Ni6GaSi [Fm-3m, #225], double counting: fixed, bands: r2scan, kelvin: 600
functional: r²SCAN+DMFT at 600 K with a fixed double counting
remark: with mostly assumed scattering
paramagnetic DMFT electronic thermal conductivity at 600 K: 29.1 W/(m·K)

PdCrO2 [R-3m, #166]
functional: r²SCAN+DMFT at 600 K
remark: with mostly assumed scattering
paramagnetic DMFT electronic thermal conductivity at 600 K: 19.2 W/(m·K)
DMFT-calculated S²/ρ in the PM phase at 600 K: 4.8 μW/(cm K²)

Heusler Co2TiAl [Fm-3m, #225]
functional: r²SCAN+DMFT at 600 K with a fixed double counting
remark: with mostly assumed scattering
paramagnetic DMFT electronic thermal conductivity at 600 K: 14.8 W/(m·K)

Tc3Ru [Pm-3m]
functional: r²SCAN+DMFT at 600 K with a fixed double counting
remark: with mostly assumed scattering
paramagnetic DMFT electronic thermal conductivity at 600 K: 167.2 W/(m·K)

Sr5Ti5O13 [P-1, #2]
functional: r²SCAN+DMFT at 600 K
remark: with mostly assumed scattering
paramagnetic DMFT electronic thermal conductivity at 600 K: 3.0 W/(m·K)

Fe2CrAl [Fm-3m, #225]
functional: r²SCAN+DMFT at 600 K with a fixed double counting
paramagnetic DMFT electronic thermal conductivity at 600 K: 8.9 W/(m·K)

MAB phase Mn2AlB2
functional: r²SCAN+DMFT at 600 K with a fixed double counting
remark: with mostly assumed scattering
paramagnetic DMFT electronic thermal conductivity at 600 K: 8.8 W/(m·K)

NaWO3 [Pm-3m, #221]
functional: r²SCAN+DMFT at 600 K
remark: with mostly assumed scattering
paramagnetic DMFT electronic thermal conductivity at 600 K: 46.0 W/(m·K)

Co2B [I4/mcm, #140]
functional: r²SCAN+DMFT at 600 K with a fixed double counting
remark: with mostly assumed scattering
paramagnetic DMFT electronic thermal conductivity at 600 K: 28.7 W/(m·K)

MgCoZn [Imma, #74]
functional: r²SCAN+DMFT at 600 K with a fixed double counting
remark: with mostly assumed scattering
paramagnetic DMFT electronic thermal conductivity at 600 K: 28.4 W/(m·K)

Heusler Co2TiSi
functional: r²SCAN+DMFT at 600 K with a fixed double counting
remark: with mostly assumed scattering
paramagnetic DMFT electronic thermal conductivity at 600 K: 11.2 W/(m·K)

cubic SrNiO3
functional: r²SCAN+DMFT at 600 K
remark: with mostly assumed scattering
paramagnetic DMFT electronic thermal conductivity at 600 K: 10.2 W/(m·K)